- TaTi3C2N2 (space group P4/mmm): hybrid DFT (HSE06) computed band gap E_g 0.0 eV
- Fe4Cu5 (space group I4/mmm): HISS (remark: doubtful: it relaxed to a cell whose proportions differ from the given one's by over 8%) computed band gap E_g 0.0 eV
- Sr3CaMg2Se6 (space group C2): hybrid DFT (HSE06) computed band gap E_g 3.1 eV
- BaSrAl2Ga2O8 (space group P-3): hybrid DFT (HSE06) computed band gap E_g 5.4 eV
- Nb5Pb (space group P2/m): DFT (PBEsol) (remark: doubtful: it relaxed to a cell whose proportions differ from the given one's by over 8%) computed band gap E_g 0.0 eV
- scheelite SrWO4 (space group I41/a): PBE0 computed band gap E_g 6.7 eV
- ZrSnS2Se2 (space group Pm), at 6 GPa: DFT (LDA) computed band gap E_g 0.0 eV
- Rb4HCl2Br (space group P2/m): evGW@r2SCAN computed band gap E_g 7.0 eV
- TiPtPd2 (space group P4/mmm), with the lattice vectors of HfPtPd2: vdW-DF2 computed band gap E_g 0.0 eV
- gallium arsenide (GaAs) (space group P42/mnm), (001) biaxial strain, ε = +1.2%: evGW0@r2SCAN computed band gap E_g 1.2 eV [lab value: unstrained GaAs (phase not stated): band gap 1.43 eV (E0 gap)]
- Rb2YScSe4 (space group P2/m): hybrid DFT (HSE06) computed band gap E_g 2.5 eV
- Ti3VC2P2 (space group P3m1): PBEsol+DMFT computed band gap E_g 0.0 eV